{"formula": "Cu2MnGeS4", "sg": "Pmn21", "case": "neutral Ge-on-Mn antisite, 32-atom cell, from the pure elements", "xc": "SevenNet-l3i5 (machine-learned potential)", "defect formation energy [eV]": 1.2}
{"formula": "Co₄PtNi₃", "sg": "R3m", "xc": "DFT (PBEsol)", "volume [Å³/atom]": 11}
{"formula": "Sr2CoReO6", "sg": "P21/c", "case": "(010) surface, 11.0 Å film", "xc": "DFT (r2SCAN)", "remark": "not the ground state; doubtful", "net moment [μB/atom]": 0.2}
{"formula": "(11-20) CdCN₂ surface", "sg": "R-3m", "case": "8.8-Å-thick slab", "xc": "DFT (r2SCAN)", "electron affinity [eV]": 2.6}
{"formula": "Pd₅Al₆", "sg": "C2/m", "xc": "hybrid DFT (HSE06)", "density of states within about 0.4 eV of the Fermi level [states/eV per atom]": 0.259}
{"formula": "W₃SnS₄Se₄", "sg": "Pm", "case": "neutral selenium monovacancy (site 1 of 4), supercell size: 24 atoms", "xc": "HSEsol", "density of states within about 0.4 eV of the Fermi level [states/eV per atom]": 0.119}
{"formula": "Ni₅Al₂Ge", "sg": "C2/m", "case": "arsenic on the germanium site, substituted fraction x = 1/4", "xc": "DFT (PBEsol)", "density of states within about 0.4 eV of the Fermi level [states/eV per atom]": 0.571}
{"formula": "ZrNi₂Si₂", "sg": "P4/nmm", "xc": "DFT (PBEsol)", "remark": "without LO-TO splitting", "top optical phonon [cm-1]": 442}
{"formula": "Sc₃Pd₇", "sg": "C2/m", "xc": "WC", "density of states within about 0.2 eV of the Fermi level [states/eV per atom]": 0.334}
{"formula": "SrY₂F₈", "sg": "P4/mmm", "case": "sulfur on the fluorine site, substituted fraction x = 1/24", "xc": "DFT (r2SCAN)", "substitution energy [eV]": 5.8}
{"formula": "Zr₂TaTiO₈", "sg": "C222", "xc": "hybrid DFT (HSE06)", "net moment [μB/atom]": 0.1}
{"formula": "(100) In₂GaP₂As surface", "sg": "I-4m2", "case": "4.1-Å-thick slab", "xc": "hybrid DFT (HSE06)", "electron affinity [eV]": 3.5}
{"formula": "(110) VRuCoGa surface", "sg": "F-43m", "case": "6.2-Å-thick slab", "xc": "DFT (PBEsol)", "work function [eV]": 4.8}
{"formula": "Pb2Ti4O9ClF", "sg": "Cm", "xc": "AM05+U", "volume [Å³/atom]": 14}
{"formula": "LaVO₄", "sg": "I4₁/a", "case": "chlorine on the oxygen site, 6.25% Cl doping", "xc": "DFT (r2SCAN)", "net spin moment of the cell [μB]": 1, "largest spin moment on one atom [μB]": 0.746}
{"formula": "(010) Ti₃VC₂N₂ surface", "sg": "Cm", "case": "4.5-Å-thick slab", "xc": "DFT (PBEsol)", "density of states within about 0.2 eV of the Fermi level [states/eV per atom]": 0.435}